Calculations on intermetallic PdPtZn in I4mm with r²SCAN yield a Pd 4d partial density of states at the Fermi level per eV per Pd atom of 0.28, a Pt 5d partial density of states at the Fermi level per eV per Pt atom of 0.40 and a Zn 3d partial density of states at the Fermi level per eV per Zn atom of 0.009.
Calculations on intermetallic Y₂Cu₃Al₅ in Ibam with r²SCAN yield a nearest-neighbour Cu–Al distance of 2.37 Å and a nearest-neighbour Y–Al distance of 3.02 Å.